DFT results

PW91 run on MgCuPCl [#25], +1.5% uniaxial strain along [100] finished: DOS near EF (about ±0.2 eV) = 0.269 states/eV per atom, average band velocity magnitude at EF = 4.536 10⁵ m/s, strain energy = 0.870 meV per atom, σ (uniaxial, tension positive) = 0.651 GPa
DFT (PBEsol) run on α-yttrium trialuminide, -2.4% biaxial strain in the (0001) plane finished: DOS near EF (about ±0.2 eV) = 0.444 states/eV per atom, average in-plane normal stress (+ tensile, − compressive) = -3.290 GPa
DFT (PBE) run on Pd4GeSi [#187] finished: DOS near EF (about ±0.2 eV) = 0.492 states/eV per atom
TPSS run on ditantalum silicide (Ta2Si) [#140] finished: DOS near EF (about ±0.2 eV) = 0.544 states/eV per atom
PBE+D3(BJ) run on ZrSeTe [#156], on the lattice of PtSeTe (remark: doubtful: the average over energy may be far from the value at the Fermi level itself, and can even change the other way) finished: DOS near EF (about ±0.2 eV) = 0.330 states/eV per atom
PBE+D3(BJ) run on TaVS2Se2 [P3m1] finished: DOS near EF (about ±0.2 eV) = 0.607 states/eV per atom, near-EF spin polarization = -20.24 %, largest on-site spin moment = 0.800 μ_B
DFT (PBE) run on CaPd2Ge2 [#139] finished: DOS near EF (about ±0.2 eV) = 0.523 states/eV per atom
PW91 run on WSbF [#187] (remark: doubtful) finished: DOS near EF (about ±0.2 eV) = 1.046 states/eV per atom
revPBE run on RuPdNiSi6 [#156] finished: DOS near EF (about ±0.2 eV) = 0.244 states/eV per atom
DFT (PBEsol) run on Pt3S2Se4 [#156], +1.5% biaxial strain in the (0001) plane (remark: doubtful) finished: DOS near EF (about ±0.2 eV) = 0.210 states/eV per atom
DFT (PBE) run on LaGdCuO4 [I4mm], -0.75% biaxial strain in the (001) plane (remark: doubtful) finished: DOS near EF (about ±0.2 eV) = 0.112 states/eV per atom, near-EF spin polarization = 8.12 %
DFT (PBE) run on Ga2NP [#156] finished: DOS near EF (about ±0.2 eV) = 0.083 states/eV per atom, Voigt–Reuss–Hill shear modulus = 54.12 GPa, polycrystalline Young's modulus (Hill) = 137.7 GPa, C11 = 164.5 GPa, C12 = 72.27 GPa, C13 = 50.74 GPa
r2SCAN meta-GGA run on Y2Ag5Al [#166] finished: DOS near EF (about ±0.2 eV) = 0.541 states/eV per atom
DFT (PBE) run on VHI [#194] finished: DOS near EF (about ±0.2 eV) = 1.243 states/eV per atom, near-EF spin polarization = 100 %, largest on-site spin moment = 2.466 μ_B
DFT (PBE) run on W4Ti [I4/m] finished: DOS near EF (about ±0.2 eV) = 0.575 states/eV per atom, polarization-averaged intraband plasma energy = 5.838 eV, in-plane Drude plasma frequency = 5.632 eV, Drude plasma energy ħω_p along the c axis = 6.229 eV, ρ0λ averaged over transport directions = 9.281 10⁻¹⁶ Ω m², resistivity–mean free path product in the basal plane = 10.26 10⁻¹⁶ Ω m²
rev-vdW-DF2 run on HgCl [Pm-3m] finished: DOS near EF (about ±0.2 eV) = 0.864 states/eV per atom, average band velocity magnitude at EF = 3.966 10⁵ m/s, ΔE (vs. I4/mmm phase) = 395.2 meV per atom